Compound	System	Method	Remark	Highest occupied level of the slab's upper half (relative to vacuum) [eV]	Lowest unoccupied level of the slab's upper half (relative to vacuum) [eV]
SrO-terminated (001) face of tetragonal SrTiO$_{3}$, bare to begin with, after each of 9.9 O per nm² is replaced by 2 F	1.21 nm² slab cell	r2SCAN+rVV10	a rebuilt layer, which a real surface needn't reach	-5.76	-2.78
H adsorbed on clean GaN(10-10), coverage 4.1 nm⁻²	0.99 nm² slab cell	r2SCAN+rVV10	-	-5.91	-3.73
Cl-substituted H/4H-SiC(000-1) (one H atop each outermost C, 6.1 H per nm² replaced)	0.98 nm² slab cell	HSE06//r2SCAN+rVV10	on the hexagonally stacked one of this polytype's two terraces; r2SCAN+rVV10 missed its lab check on level shifts	-6.43	-3.05
initially bare rutile SnO$_{2}$(110) surface at HF coverage of 1.6 nm⁻²	1.29 nm² slab cell	HSE06//r2SCAN+rVV10	sensitive to the slab's thickness	-8.83	-6.22
(001) surface of hydroxylated monoclinic ZrO$_{2}$, 7.5 bridging OH groups per nm², following adsorption of 0.9 HF per nm²	1.07 nm² slab cell	r2SCAN+rVV10	-	-7.14	-2.77
initially bare monoclinic WO3(001), after adsorbing 5.5 HCl per nm²	1.08 nm² cell	r2SCAN+rVV10	-	-7.78	-6.12
rearranged, otherwise bare β-Si$_{3}$N$_{4}$(0001) slab with Cl adatoms at an areal density of 4.0 nm⁻²	1.50 nm² slab cell	r2SCAN+rVV10	a rebuilt layer, which a real surface needn't reach	-5.98	-4.63